* CuInSeS (space group Cc, No. 9): PBE0-1/3 ΔH_mix relative to CuInSe₂ (I4̄2d) and CuInS₂ (I4̄2d) 3.376 meV/atom